Relaxed structures from a DFT study of these cases:
- HfCl4 adsorbed on a full inhibitor layer of butyltrihydroxysilane (bound by Si(nBu)(OH)3 → SiC4H11O3* + ½ H2; 5.4 per nm²) on bare Cu(111)
- the reaction HfCl4 → HfCl3* + Cl* at a full inhibitor layer of butyltrihydroxysilane (bound by Si(nBu)(OH)3 → SiC4H11O3* + ½ H2; 5.4 per nm²) on bare Cu(111)
- HfCl4 adsorbed on a full inhibitor layer of butyltrihydroxysilane (bound by Si(nBu)(OH)3 → SiC4H11O3* + ½ H2; 5.4 per nm²), less one molecule per cell, on bare Cu(111)
- the reaction HfCl4 → HfCl3* + Cl* at a full inhibitor layer of butyltrihydroxysilane (bound by Si(nBu)(OH)3 → SiC4H11O3* + ½ H2; 5.4 per nm²), less one molecule per cell, on bare Cu(111)

They can include metastable forms and reference structures, such as a clean host or a free molecule. Learned potentials proposed many of the starting structures, and made any amorphous part.

A slab (C32Cl4Cu108H88HfO24Si8), relaxed in r2SCAN+rVV10 with the first 54 atoms held:
265
Lattice="13.0813 0 0 -6.5407 11.3288 0 0 0 32.5" pbc="T T F"
Cu 2.907 0 6
Cu 7.267 0 6
Cu 11.628 0 6
Cu 0.727 1.259 6
Cu 5.087 1.259 6
Cu 9.448 1.259 6
Cu -1.454 2.518 6
Cu 2.907 2.518 6
Cu 7.267 2.518 6
Cu 0.727 3.776 6
Cu 5.087 3.776 6
Cu 9.448 3.776 6
Cu -1.454 5.035 6
Cu 2.907 5.035 6
Cu 7.267 5.035 6
Cu -3.634 6.294 6
Cu 0.727 6.294 6
Cu 5.087 6.294 6
Cu -1.454 7.553 6
Cu 2.907 7.553 6
Cu 7.267 7.553 6
Cu -3.634 8.811 6
Cu 0.727 8.811 6
Cu 5.087 8.811 6
Cu -5.814 10.07 6
Cu -1.453 10.07 6
Cu 2.907 10.07 6
Cu 1.454 0 8.056
Cu 5.814 0 8.056
Cu 10.174 0 8.056
Cu -0.727 1.259 8.056
Cu 3.634 1.259 8.056
Cu 7.994 1.259 8.056
Cu 1.454 2.518 8.056
Cu 5.814 2.518 8.056
Cu 10.174 2.518 8.056
Cu -0.727 3.776 8.056
Cu 3.634 3.776 8.056
Cu 7.994 3.776 8.056
Cu -2.907 5.035 8.056
Cu 1.454 5.035 8.056
Cu 5.814 5.035 8.056
Cu -0.727 6.294 8.056
Cu 3.634 6.294 8.056
Cu 7.994 6.294 8.056
Cu -2.907 7.553 8.056
Cu 1.454 7.553 8.056
Cu 5.814 7.553 8.056
Cu -5.087 8.811 8.056
Cu -0.727 8.811 8.056
Cu 3.634 8.811 8.056
Cu -2.907 10.07 8.056
Cu 1.454 10.07 8.056
Cu 5.814 10.07 8.056
Cu 8.721 0.001 10.083
Cu 2.184 1.229 10.098
Cu 10.898 1.24 10.104
Cu 6.509 1.281 10.095
Cu -0.032 2.504 10.113
Cu 4.352 2.51 10.145
Cu 8.696 2.517 10.089
Cu 2.176 3.743 10.076
Cu 10.892 3.759 10.097
Cu -0.017 5.025 10.075
Cu 4.353 4.997 10.11
Cu 2.175 6.269 10.072
Cu 6.553 6.26 10.095
Cu -4.341 7.535 10.104
Cu 4.363 7.533 10.053
Cu 2.168 8.784 10.075
Cu 6.509 8.79 10.097
Cu -4.369 10.047 10.062
Cu -0.02 10.047 10.106
Cu 4.345 10.042 10.125
Cu -2.18 11.296 10.138
Cu 6.512 11.3 10.096
Cu 6.541 3.779 10.185
Cu 8.71 5.05 10.16
Cu -2.183 6.284 10.159
Cu -0.006 7.532 10.152
Cu -2.17 8.791 10.156
Cu 7.242 0.016 12.024
Cu 2.93 7.478 12.032
Cu 0.675 1.222 12.083
Cu 5.041 1.219 12.141
Cu 9.426 1.256 12.086
Cu 2.856 2.458 12.135
Cu 0.704 3.732 12.058
Cu 9.426 3.799 12.078
Cu -1.443 4.994 12.117
Cu 2.95 4.996 12.085
Cu 0.747 6.261 12.118
Cu 5.119 6.258 12.055
Cu 7.26 7.535 12.066
Cu -3.614 8.771 12.105
Cu 7.189 10.029 12.081
Cu 2.853 10.069 12.079
Cu -3.681 11.277 12.111
Cu 7.281 2.519 12.175
Cu 11.632 2.467 12.195
Cu 5.08 3.794 12.227
Cu 5.069 8.74 12.189
Cu 0.762 8.787 12.152
Cu -1.407 10.012 12.244
Cu 5.05 11.25 12.173
Cu 7.278 5.092 12.314
Cu -3.605 6.329 12.26
Cu -1.378 7.53 12.271
O 1.767 5.004 13.681
O 4.01 7.832 13.746
O 10.381 2.129 13.78
Cl -4.538 9.928 13.892
O -1.279 4.806 13.999
O 1.978 9.478 13.975
O 4.863 1.205 14.078
O 7.3 2.29 14.104
O 2.518 2.568 14.118
O -3.211 6.55 14.339
O -1.329 10.151 14.309
O 4.714 11.039 14.271
O 5.052 3.73 14.353
O 7.419 5.356 14.4
H 1.922 10.424 14.387
H -1.525 11.179 14.39
H 8.051 1.237 14.537
H 2.965 1.857 14.628
H 9.773 3.34 14.641
H 8.209 4.78 14.629
H 1.89 6.348 14.587
O -0.742 7.705 14.602
H 5.622 11.217 14.628
H -0.383 4 14.696
O 8.705 0.434 14.85
Si 5.82 2.306 14.788
H 5.249 4.596 14.761
H 4.99 6.91 14.793
H -3.272 7.399 14.833
H 0.193 7.468 14.813
Si 2.898 8.358 14.82
Si 10.27 0.929 14.882
Si 1.85 3.891 14.877
H 0.17 1.932 15.117
Si -2.374 5.306 15.072
O 0.292 0.941 15.234
O 9.532 4.14 15.178
O 1.828 7.158 15.156
O 0.319 3.459 15.251
O 5.322 6.307 15.498
Si -1.297 9 15.484
Si 6.929 6.154 15.792
O 2.763 0.68 15.995
O -2.8 8.639 16.003
O 7.68 7.553 16.08
H 3.569 5.072 16.158
H 4.63 9.316 16.207
C 2.771 4.366 16.403
C 3.571 9.094 16.376
Si 1.217 0.602 16.536
H 6.099 0.76 16.497
H 3.081 10.069 16.496
C 10.761 1.259 16.639
C 6.076 1.855 16.572
H -0.535 5.649 16.558
H 0.846 9.538 16.599
H 3.4 0.361 16.661
H 11.463 2.094 16.657
H 3.287 3.451 16.711
C -1.617 5.624 16.732
H 7.115 2.111 16.799
O -5.706 10.33 16.798
H 11.348 0.383 16.943
C -0.195 9.426 16.922
H 6.954 4.014 17.002
H -1.88 6.63 17.053
C 7.206 5.046 17.236
H -0.51 10.426 17.235
Hf -4.328 8.664 17.332
H 8.288 5.048 17.406
H 1.583 5.9 17.354
H 9.168 2.442 17.506
H 8.874 0.712 17.568
H 4.168 1.925 17.615
H -1.624 3.648 17.6
C 1.953 4.898 17.586
H 6.828 10.142 17.618
C 9.654 1.475 17.677
H 1.072 4.276 17.736
H 4.144 7.505 17.717
C 3.418 8.324 17.693
C 5.202 2.244 17.763
H 0.194 2.393 17.834
H 2.426 7.869 17.771
H 5.167 3.33 17.873
C -1.928 4.656 17.882
C 0.965 1.646 18.048
H 0.245 7.586 17.989
H 10.076 4.605 18.05
H 1.896 2.214 18.171
C -0.318 8.511 18.151
H -1.359 8.211 18.269
H 5.418 5.343 18.39
C 6.489 5.525 18.499
Cl -3.041 10.493 18.473
H 6.593 6.605 18.606
H 3.635 5.616 18.675
H 4.597 9.785 18.694
H 5.766 0.536 18.901
C 2.792 4.947 18.859
Cl -3.598 7.09 18.908
C 3.653 9.265 18.865
H 2.874 10.036 18.852
C 5.721 1.616 19.046
H 3.226 3.957 19.042
C 10.228 1.42 19.089
Cl 6.939 8.945 19.133
H 10.727 0.458 19.218
H 6.752 1.938 19.203
H 11.014 2.175 19.175
H -0.213 4.642 19.166
C -1.218 5.059 19.181
H -1.086 6.14 19.186
H 12.77 0.427 19.301
C 0.647 0.946 19.373
C 0.105 9.17 19.462
H 1.19 9.277 19.497
H -0.303 10.182 19.484
H 1.388 0.175 19.58
H 6.778 3.802 19.753
C 6.982 4.873 19.783
H 8.069 4.978 19.836
H 1.53 6.35 19.913
H 3.851 1.553 20.13
H 8.702 2.561 20.131
C 2.068 5.421 20.109
H 8.45 0.809 20.164
C 9.209 1.596 20.201
H 4.464 7.804 20.233
C 3.708 8.592 20.225
C 4.871 1.919 20.27
H -0.064 2.747 20.311
C 0.6 1.911 20.548
H 4.822 2.992 20.472
C -1.902 4.661 20.482
H 1.347 4.689 20.471
H 2.751 8.145 20.496
H -2.036 3.584 20.58
H -2.886 5.123 20.57
H 1.596 2.344 20.694
H -1.487 8.384 20.698
C -0.396 8.437 20.701
H -0.016 7.416 20.76
H 2.776 5.614 20.917
H 5.257 5.421 20.981
C 6.349 5.49 21.023
H 3.975 9.309 21.005
H 6.61 6.547 21.102
H 5.275 1.432 21.16
H 9.687 1.548 21.181
H -1.308 4.993 21.338
H -0.085 8.955 21.61
H 12.206 0.825 21.702
C 0.134 1.229 21.826
H 6.677 4.988 21.935
H 0.789 0.395 22.086
H 0.115 1.922 22.669

A slab (C28Cl4Cu108H77HfO21Si7), relaxed in r2SCAN+rVV10 with the first 54 atoms held:
246
Lattice="13.0813 0 0 -6.5407 11.3288 0 0 0 32.5" pbc="T T F"
Cu 2.907 0 6
Cu 7.267 0 6
Cu 11.628 0 6
Cu 0.727 1.259 6
Cu 5.087 1.259 6
Cu 9.448 1.259 6
Cu -1.454 2.518 6
Cu 2.907 2.518 6
Cu 7.267 2.518 6
Cu 0.727 3.776 6
Cu 5.087 3.776 6
Cu 9.448 3.776 6
Cu -1.454 5.035 6
Cu 2.907 5.035 6
Cu 7.267 5.035 6
Cu -3.634 6.294 6
Cu 0.727 6.294 6
Cu 5.087 6.294 6
Cu -1.454 7.553 6
Cu 2.907 7.553 6
Cu 7.267 7.553 6
Cu -3.634 8.811 6
Cu 0.727 8.811 6
Cu 5.087 8.811 6
Cu -5.814 10.07 6
Cu -1.453 10.07 6
Cu 2.907 10.07 6
Cu 1.454 0 8.056
Cu 5.814 0 8.056
Cu 10.174 0 8.056
Cu -0.727 1.259 8.056
Cu 3.634 1.259 8.056
Cu 7.994 1.259 8.056
Cu 1.454 2.518 8.056
Cu 5.814 2.518 8.056
Cu 10.174 2.518 8.056
Cu -0.727 3.776 8.056
Cu 3.634 3.776 8.056
Cu 7.994 3.776 8.056
Cu -2.907 5.035 8.056
Cu 1.454 5.035 8.056
Cu 5.814 5.035 8.056
Cu -0.727 6.294 8.056
Cu 3.634 6.294 8.056
Cu 7.994 6.294 8.056
Cu -2.907 7.553 8.056
Cu 1.454 7.553 8.056
Cu 5.814 7.553 8.056
Cu -5.087 8.811 8.056
Cu -0.727 8.811 8.056
Cu 3.634 8.811 8.056
Cu -2.907 10.07 8.056
Cu 1.454 10.07 8.056
Cu 5.814 10.07 8.056
Cu 10.884 1.228 10.087
Cu 6.494 1.26 10.102
Cu 0.013 2.501 10.097
Cu 8.716 2.491 10.118
Cu 2.182 3.751 10.085
Cu 6.522 3.75 10.094
Cu 10.894 3.783 10.101
Cu -0.029 5.033 10.1
Cu 4.362 5.014 10.119
Cu 8.735 5.023 10.106
Cu 2.17 6.277 10.058
Cu 6.531 6.288 10.097
Cu -0.01 7.525 10.092
Cu 4.378 7.546 10.108
Cu 8.711 7.516 10.108
Cu -2.164 8.802 10.112
Cu 2.179 8.82 10.064
Cu 6.53 8.785 10.116
Cu 4.374 10.045 10.119
Cu -4.368 10.062 10.079
Cu -0.036 10.062 10.075
Cu 2.17 11.322 10.062
Cu 6.514 11.327 10.133
Cu 2.17 1.236 10.171
Cu 4.338 2.504 10.162
Cu -2.195 6.28 10.167
Cu -2.203 11.306 10.18
Cu 11.616 2.495 12.037
Cu 7.267 5.005 12.035
Cu 2.896 7.572 12.029
Cu -3.615 8.78 12.039
Cu 0.742 8.822 12.046
Cu 0.699 11.321 12.026
Cu 9.422 1.232 12.136
Cu 7.25 2.475 12.132
Cu 0.686 3.748 12.07
Cu 9.429 3.722 12.123
Cu 2.936 5.047 12.061
Cu 5.071 6.285 12.132
Cu 0.719 6.356 12.108
Cu 7.28 7.545 12.141
Cu 2.858 10.034 12.079
Cu 7.26 10.045 12.068
Cu 0.669 1.245 12.211
Cu 5.04 1.234 12.213
Cu 2.856 2.498 12.205
Cu 5.112 3.754 12.185
Cu -1.455 4.986 12.22
Cu 9.439 6.273 12.231
Cu -1.439 7.55 12.151
Cu 5.08 8.822 12.228
Cu -1.427 10.049 12.239
Cu -3.674 11.268 12.22
Cu 5.077 11.314 12.201
O 1.492 5.145 13.477
O 3.478 11.297 13.631
O 9.572 3.49 14.157
O 5.193 3.766 14.237
O 4.911 6.22 14.208
O -0.813 7.433 14.154
O 7.273 7.475 14.176
O 5.059 8.789 14.242
O -0.999 10.051 14.246
O -4.235 10.689 14.225
O 0.476 1.171 14.271
O -1.441 5.011 14.33
O 9.309 6.175 14.299
O 4.962 1.205 14.401
O 2.737 3.039 14.411
H 8.707 3.091 14.44
H 3.691 3.34 14.401
H 5.105 5.243 14.398
H -1.02 6.45 14.365
H 8.041 6.83 14.392
H 5.148 0.231 14.541
O 7.372 2.287 14.508
H 3.402 8.624 14.546
H -3.799 9.859 14.57
H 7.609 1.305 14.667
H 0.349 2.094 14.666
O 2.5 8.997 14.705
H 0.399 10.64 14.67
Si 1.731 4.282 14.834
Si 5.773 7.48 14.849
H -0.462 4.067 14.907
Si 10.112 4.894 14.869
H -3.335 7.681 14.908
Si 2.729 10.613 14.918
Si 5.802 2.491 14.997
O 1.182 11.193 14.982
Si -1.342 8.705 15.067
H 6.007 9.89 15.079
Si 1.186 0.048 15.246
O 0.34 3.514 15.234
O -2.987 8.568 15.194
O 6.64 10.287 15.731
H 3.48 5.423 16.051
C 2.413 5.268 16.245
H 1.973 6.274 16.242
H 4.608 10.979 16.448
H 2.87 1.298 16.452
H 11.074 2.774 16.535
H 0.557 8.649 16.546
C 3.52 11.017 16.544
C 9.929 4.611 16.702
C 5.907 7.36 16.705
C -0.525 8.675 16.728
C 1.985 0.732 16.763
H 9.812 0.726 16.806
C 5.737 2.696 16.836
H 7.893 6.505 16.796
H 7.863 8.255 16.779
H 8.918 4.206 16.858
H 4.69 2.804 17.15
H 6.209 3.667 17.051
H 5.389 6.458 17.05
H -0.803 6.552 17.078
H 5.367 8.209 17.14
H 1.305 1.449 17.239
C 10.972 3.62 17.226
H -1.126 4.102 17.229
C 7.363 7.378 17.196
H 7.447 1.441 17.3
H -3.112 5.545 17.271
H 3.182 9.027 17.327
H -0.721 9.621 17.251
H -3.525 10.219 17.27
H 5.906 0.647 17.507
H 2.389 3.506 17.523
C 2.223 4.587 17.607
C -0.94 7.501 17.617
C 6.423 1.603 17.661
C 3.062 10.066 17.66
H -2.013 7.572 17.838
H 1.988 10.191 17.845
C -4.166 10.963 17.761
H 1.18 4.696 17.928
H -5.063 10.417 18.077
H 12.046 1.391 18.387
H 4.188 4.947 18.366
H 9.759 2.488 18.601
C 10.689 3.071 18.618
H 3.937 0.794 18.665
C 3.154 5.133 18.68
H 3.046 6.223 18.735
H 0.901 7.287 18.705
C 7.517 7.391 18.714
H 4.9 10.173 18.766
C -0.162 7.437 18.927
C 3.096 0.173 18.99
H 7.572 5.245 18.988
H 8.574 7.557 18.953
C 3.824 10.253 18.966
C -1.24 2.201 19.093
H 6.973 8.253 19.122
C 6.464 1.923 19.151
H -0.323 2.783 19.218
H 5.974 5.95 19.244
H 7.05 2.837 19.303
H 10.523 3.896 19.321
H 3.663 11.272 19.335
H -0.577 5.358 19.396
C 7.043 6.113 19.393
H -0.229 8.411 19.428
H -2.222 9.757 19.376
H 2.419 0.838 19.54
H 5.451 2.155 19.5
H 8.084 0.58 19.677
H 3.634 8.226 19.705
H -0.061 11.192 19.821
C -0.665 6.345 19.86
C -2.943 10.391 19.902
C 7.051 0.783 19.971
H 11.603 1.725 20.049
H 3.022 3.422 20.002
C 2.912 4.51 20.046
C 3.416 9.246 20.032
H -1.72 6.499 20.105
H 2.343 9.307 20.237
H -3.765 9.749 20.226
H 1.901 4.723 20.398
H 7.223 6.138 20.469
H 3.614 4.885 20.794
H -0.106 6.321 20.797
H -2.453 10.786 20.794
H 7.048 1.008 21.039
H 3.946 9.413 20.971
Cl -6.261 10.949 21.274
Cl 0.059 3.302 22.334
Cl 10.042 1.084 22.377
Hf 12.331 1.167 22.641
Cl -0.283 0.574 24.812

A slab (C28Cl4Cu108H77HfO21Si7), relaxed in r2SCAN+rVV10 with the first 54 atoms held:
246
Lattice="13.0813 0 0 -6.5407 11.3288 0 0 0 32.5" pbc="T T F"
Cu 2.907 0 6
Cu 7.267 0 6
Cu 11.628 0 6
Cu 0.727 1.259 6
Cu 5.087 1.259 6
Cu 9.448 1.259 6
Cu -1.454 2.518 6
Cu 2.907 2.518 6
Cu 7.267 2.518 6
Cu 0.727 3.776 6
Cu 5.087 3.776 6
Cu 9.448 3.776 6
Cu -1.454 5.035 6
Cu 2.907 5.035 6
Cu 7.267 5.035 6
Cu -3.634 6.294 6
Cu 0.727 6.294 6
Cu 5.087 6.294 6
Cu -1.454 7.553 6
Cu 2.907 7.553 6
Cu 7.267 7.553 6
Cu -3.634 8.811 6
Cu 0.727 8.811 6
Cu 5.087 8.811 6
Cu -5.814 10.07 6
Cu -1.453 10.07 6
Cu 2.907 10.07 6
Cu 1.454 0 8.056
Cu 5.814 0 8.056
Cu 10.174 0 8.056
Cu -0.727 1.259 8.056
Cu 3.634 1.259 8.056
Cu 7.994 1.259 8.056
Cu 1.454 2.518 8.056
Cu 5.814 2.518 8.056
Cu 10.174 2.518 8.056
Cu -0.727 3.776 8.056
Cu 3.634 3.776 8.056
Cu 7.994 3.776 8.056
Cu -2.907 5.035 8.056
Cu 1.454 5.035 8.056
Cu 5.814 5.035 8.056
Cu -0.727 6.294 8.056
Cu 3.634 6.294 8.056
Cu 7.994 6.294 8.056
Cu -2.907 7.553 8.056
Cu 1.454 7.553 8.056
Cu 5.814 7.553 8.056
Cu -5.087 8.811 8.056
Cu -0.727 8.811 8.056
Cu 3.634 8.811 8.056
Cu -2.907 10.07 8.056
Cu 1.454 10.07 8.056
Cu 5.814 10.07 8.056
Cu 13.053 0 10.142
Cu 2.16 1.214 10.126
Cu 10.886 1.238 10.083
Cu 6.504 1.257 10.106
Cu 0.018 2.508 10.109
Cu 4.359 2.501 10.111
Cu 8.713 2.498 10.123
Cu 2.175 3.76 10.072
Cu 6.527 3.752 10.096
Cu 10.894 3.786 10.108
Cu -0.027 5.027 10.124
Cu 4.354 5.015 10.115
Cu 8.735 5.023 10.108
Cu 2.171 6.274 10.071
Cu 6.529 6.291 10.097
Cu -0.008 7.514 10.105
Cu 4.37 7.55 10.098
Cu 8.707 7.515 10.111
Cu -2.159 8.795 10.116
Cu 2.178 8.822 10.076
Cu 6.528 8.789 10.119
Cu -4.37 10.051 10.081
Cu -0.035 10.056 10.077
Cu 4.364 10.054 10.116
Cu 2.172 11.323 10.066
Cu -2.193 6.28 10.176
Cu -2.204 11.3 10.172
Cu 11.623 2.503 12.046
Cu 7.26 5.01 12.036
Cu 2.889 7.568 12.043
Cu -3.612 8.777 12.041
Cu 0.696 11.312 12.028
Cu 9.425 1.248 12.12
Cu 2.885 2.475 12.067
Cu 7.244 2.475 12.149
Cu 0.716 3.735 12.118
Cu 9.433 3.728 12.135
Cu 2.934 5.016 12.09
Cu 0.735 6.34 12.148
Cu 5.062 6.291 12.109
Cu 0.739 8.808 12.06
Cu 2.843 10.026 12.114
Cu 7.26 10.053 12.086
Cu 11.624 0.003 12.191
Cu 5.028 1.233 12.192
Cu 0.689 1.262 12.221
Cu 5.084 3.748 12.157
Cu -1.448 4.992 12.238
Cu 9.431 6.279 12.226
Cu -1.427 7.546 12.172
Cu 7.272 7.553 12.156
Cu 5.066 8.835 12.188
Cu -1.432 10.049 12.238
Cu -3.679 11.272 12.208
O 1.503 5.053 13.497
O 3.439 11.298 13.587
O 9.541 3.51 14.199
O 5.167 3.833 14.155
O 4.847 6.26 14.158
O -0.822 7.489 14.241
O 7.228 7.498 14.23
O 5.041 8.838 14.163
O -1.057 10.095 14.23
O -4.361 10.645 14.185
O 0.634 1.331 14.276
O -1.477 5.05 14.309
H 5.055 5.283 14.346
O 9.253 6.183 14.265
O 4.863 1.257 14.377
O 7.283 2.324 14.387
H 8.654 3.144 14.445
H -1.049 6.511 14.42
H 7.98 6.829 14.422
H 5.074 0.288 14.525
H -3.925 9.815 14.536
H 7.519 1.347 14.592
H 0.465 2.233 14.714
H 0.413 10.672 14.675
H 3.665 3.727 14.772
Si 5.695 7.52 14.815
H -3.391 7.678 14.826
Si 5.725 2.548 14.935
Si 10.086 4.934 14.87
H 3.601 8.946 14.864
H -0.514 4.074 15.002
H 5.913 10.004 15.008
Si 2.755 10.904 15.029
O 1.141 11.284 14.984
Si 1.607 4.555 15.061
O -3.077 8.578 15.119
Si -1.432 8.776 15.083
Si 1.154 0.1 15.239
O 2.827 3.504 15.239
O 2.77 9.299 15.281
O 0.298 3.595 15.366
O 6.469 10.473 15.679
H 2.444 6.711 15.837
H 9.622 1.676 16.127
H 11.078 0.715 16.249
C 1.715 5.989 16.223
H 0.76 6.527 16.22
C 9.989 0.668 16.358
H 2.906 1.25 16.377
C 2.042 0.687 16.744
C 9.919 4.821 16.721
C 5.595 7.424 16.658
C 5.736 2.804 16.768
H 6.924 5.709 16.846
H 0.3 8.94 16.802
C -0.797 8.96 16.816
H 8.969 4.304 16.92
H 4.635 6.947 16.894
H 11.247 3.127 17.023
H 4.828 3.353 17.044
H 6.572 3.494 16.955
H -3.298 5.829 17.128
H 5.538 8.44 17.058
H -1.065 9.987 17.105
H -3.59 10.087 17.201
H 6.641 0.886 17.253
H 1.414 1.427 17.257
H -1.1 4.671 17.349
H 7.657 7.24 17.277
C 6.726 6.663 17.353
C -2.032 4.108 17.469
H 3.029 5.013 17.643
C 2.078 5.563 17.65
H 4.947 1.018 17.674
C 5.892 1.572 17.663
H -0.907 6.998 17.734
H 3.697 9.566 17.659
C -4.07 10.919 17.732
C 9.621 0.283 17.798
H -2.425 7.873 17.75
H 8.549 0.055 17.871
C -1.341 7.996 17.875
H 1.333 4.847 18.023
H 7.164 9.835 17.958
H 4.945 10.651 18.237
H 2.97 7.412 18.295
C 3.876 10.421 18.316
H -3.305 11.325 18.404
H 9.792 1.138 18.463
C 2.177 6.731 18.624
H 1.25 7.309 18.572
C -5.205 10.372 18.59
C 6.402 6.389 18.817
H 5.49 5.779 18.862
C 10.759 3.931 18.953
H -5.76 11.213 19.022
C 6.283 1.947 19.089
H 7.293 2.373 19.073
H 9.836 3.352 19.074
H 7.756 4.725 19.114
H -0.981 2.253 19.262
H 6.153 7.339 19.304
C -1.064 8.48 19.295
H -4.162 8.605 19.283
H 5.621 2.746 19.443
H -2.518 4.909 19.403
H -0.009 8.766 19.379
H 8.441 6.289 19.541
H -1.635 9.399 19.463
H -0.261 3.827 19.608
C 7.526 5.692 19.566
C -1.182 3.241 19.689
C -4.697 9.464 19.699
H 0.343 11.288 19.712
Cl 2.583 2.459 19.776
H 2.474 9.762 19.835
C 3.525 10.055 19.75
H 5.219 0.37 20.123
C 6.235 0.77 20.05
H 3.366 5.733 20.142
C 2.427 6.289 20.058
H 4.129 9.218 20.111
H -0.812 6.54 20.226
H -2.458 7.17 20.318
H 7.573 9.083 20.322
H 1.627 5.631 20.409
C -1.403 7.451 20.361
H -3.995 9.99 20.355
H 3.688 10.9 20.426
H 7.269 5.517 20.612
H -1.41 3.11 20.749
H 2.481 7.14 20.74
H 6.551 1.055 21.055
H -1.203 7.831 21.365
Cl 0.058 0.485 21.856
Hf 1.85 1.932 21.895
Cl 3.586 0.922 23.016
Cl 1.252 3.866 22.989
